DFT results

1. reaction of Mo(CH2CHCH2)4 with HCOOH to form Mo(CH2CHCH2)3(HCOO) and CH3CHCH2 in the gas phase: ωB97X-D3(BJ) length of the reacting Mo–C bond in the first reactant 2.29 Å, Mayer bond index for the Mo-C bond that reacts in the first reactant 1.93, first reactant's Hirshfeld charge on molybdenum 0.48 e, R_H–O (reacting bond in reactant 2) 0.97 Å, H–O Mayer bond order in the second reactant (reacting bond) 0.95
2. ligand redistribution Mo(CH2CHCH2)4(g) + SiH2Cl2(g) → Mo(CH2CHCH2)3Cl(g) + SiH2ClCH2CHCH2(g): ωB97X-D3(BJ) length of the reacting Mo–C bond in the first reactant 2.29 Å, Mayer bond index for the Mo-C bond that reacts in the first reactant 1.93, first reactant's Hirshfeld charge on molybdenum 0.48 e, R_Si–Cl (reacting bond in reactant 2) 2.04 Å, Si–Cl Mayer bond order in the second reactant (reacting bond) 1.18, Hirshfeld charge on Si in the second reactant 0.35 e
3. transition state of the gas-phase ligand exchange Mo(CH2CHCH2)Cp(CO)2 + Al(CH3)2Cl → MoCpCl(CO)2 + Al(CH2CHCH2)(CH3)2, singlet path, step 1 of 2: ωB97X-D3(BJ) Mo-C bond length (bond that breaks during the reaction) 2.25 Å, Mayer bond index of the Mo-C bond that the reaction cleaves 1.07, Al-Cl bond length (bond that breaks during the reaction) 2.16 Å, Mayer bond index of the Al-Cl bond that the reaction cleaves 0.96, Mo–Cl distance (bond formed in the reaction) 3.33 Å, Mayer bond order of the Mo–Cl bond formed in the reaction 0.12